DFT results

With HSE06 hybrid DFT, we obtain for NaLiPbGeS4 [I-4] (remark: doubtful: the cell and its end members may not have kept one structure) an energy of mixing from Li2PbGeS4 and Na2PbGeS4 in the I-42m structure of 0.758 meV/atom.